Computed values

At the r2SCAN level, the (40-1) surface of Fe8Co2Ga (C2/m) shows a work function φ of 3.98 eV.
At the r2SCAN level, the (011) surface of MnP-type FeAs (Pnma) shows a work function φ of 4.91 eV.
According to r2SCAN, the (100) surface of Zr13Zn2 (P-1) has a work function φ of 3.68 eV.
According to r2SCAN+rVV10, the (111) surface of CsCl-type LaTl (Pm-3m) has a work function φ of 3.42 eV.
At the PBEsol level, Mo5C2(31-1) surface (#15) shows a work function φ of 3.85 eV.
According to r2SCAN, Ti5TaC3(001) surface (#12) has a work function φ of 4.40 eV.
At the r2SCAN level, Cu3In(001) surface (#59) shows a work function φ of 4.29 eV.
According to r2SCAN, MgZr6N(001) surface (#2) has a work function φ of 3.43 eV.
At the r2SCAN level, Mn3Co4Al(211) surface (#139) shows a work function φ of 4.04 eV.
According to r2SCAN, HfWSi(10-10) surface (#189) has a work function φ of 4.14 eV.
At the r2SCAN level, the (001) surface of Hf2Ir (Pnma) shows a work function φ of 3.54 eV.
According to r2SCAN, MnNi4Ga3(11-20) surface (#166) has a work function φ of 4.77 eV.